ScMoO4F in C2/c, (11-2) surface by r2SCAN → surface energy 0.54 J/m2
LiCu2FeAl2O6 in R-3m by r²SCAN+U → magnetic moment 0.00 μB/atom
barium tetraborate (BaB4O7) in Pmn21, orthorhombic, (110) slab by r2SCAN → surface energy 0.92 J/m2
SrRu2Sb2 in I4/mmm, tetragonal by the learned potential PET-MAD, at its own relaxed structure and not DFT's → volume in a learned potential, at its own relaxed structure 22.77 Å³ per atom, formation energy in a learned potential, at its own relaxed structures -0.496 eV per atom, energy above rivals in a learned potential, at its own relaxed structures 59 meV per atom
W6Co7 μ phase by r2SCAN → density 15.12 g/cm³, energy above competing phases 95 meV/atom, cohesive energy 6.13 eV/atom, states at Fermi level 0.76 per eV per atom
orthorhombic perovskite ScVO3 by r²SCAN+U → density 4.62 g/cm³
Pt2IrO6 in P-3m1 by r2SCAN (remark: the magnetic order is undecided) → largest atomic moment 0.16 μB, magnetisation 0.04 T, size of the spin polarisation at Fermi level 0.00 %, lead of parallel spins over the best other order 0.0 meV per magnetic atom
FeTiAsSe2 in Pm, monoclinic by r²SCAN+rVV10 → volume 18.9 Å³/atom
TiRu2O7 in P21/c, monoclinic by r²SCAN+rVV10 → density 5.77 g/cm³, energy above competing phases 8 meV/atom, cohesive energy 5.58 eV/atom
Ti5W3In2 in Cmmm, orthorhombic by r2SCAN → magnetic moment 0.00 μB/atom
Mg2NF in P-3m1 by r2SCAN → magnetic moment 0.00 μB/atom
LaGeP2 in P21/m by r²SCAN+rVV10 → magnetic moment 0.00 μB/atom
NaInSe2 in R-3m by r²SCAN+rVV10 → magnetic moment 0.00 μB/atom
Cr2MnGe in P4/mmm, tetragonal by r2SCAN → largest atomic moment 3.83 μB, magnetisation 0.71 T, size of the spin polarisation at Fermi level 7 %
titanium dioxide (TiO2) in C2, monoclinic by r2SCAN → formation energy -3.18 eV/atom [experiment: TiO2 (phase not stated): formation enthalpy = -218 kcal/mol, or -3.151 eV/atom (298 K)]
CoMnIn2O6 in Pm, monoclinic by r²SCAN+U → formation energy -1.72 eV/atom
zinc orthotellurate (Zn3TeO6) in R3, rhombohedral by r²SCANh → computed band gap 3.08 eV
GaNbO2F4 in C2, monoclinic, without spin polarization by r²SCAN+U+rVV10 → formation energy -3.02 eV/atom
Cu3As2 in C2/m by r²SCAN+rVV10 → density 7.18 g/cm³, energy above competing phases 20 meV/atom, cohesive energy 3.68 eV/atom, states at Fermi level 0.23 per eV per atom
Ir4GaAl2 (105) in I4/mmm, tetragonal by r2SCAN → surface energy 2.06 J/m2
RhRu2O6 in C2/m, monoclinic by r2SCAN → formation energy -1.13 eV/atom
Sr2IrO5 in Pna21 by r2SCAN → largest atomic moment 1.04 μB, magnetisation 0.00 T, lead of parallel spins over the best other order -34 meV per magnetic atom
NbRu3SnSb3 (10-11) in R3, rhombohedral by r²SCAN+rVV10 (remark: perhaps lowered by a distortion) → surface energy 0.96 J/m2
Sc2V3Sb4 in I4/mmm, tetragonal by r²SCAN+rVV10 → formation energy -0.32 eV/atom
Mg4BeSi5F30 in R-3, rhombohedral by r2SCAN → density 3.18 g/cm³, energy above competing phases 26 meV/atom, cohesive energy 5.06 eV/atom
Mn2FeWO6 in P1, triclinic by r²SCAN+U → density 6.49 g/cm³
Ti7Ge in Pmmn, orthorhombic by r2SCAN → volume 16.6 Å³/atom
CrGe4 in P-3m1 by r2SCAN → volume 20.8 Å³/atom
VFe2Ni9 in P-3m1, trigonal by r2SCAN → magnetic moment 0.88 μB/atom
La3Mn2C3 in I4/mmm by r2SCAN → volume 19.6 Å³/atom
K2SnTe5 in I4/mcm, tetragonal by r2SCAN → shear modulus 11 GPa, Young's modulus 27 GPa
Zn3TeSe2O4 in P21, monoclinic by r²SCAN+rVV10 → density 5.59 g/cm³, energy above competing phases 70 meV/atom, cohesive energy 3.55 eV/atom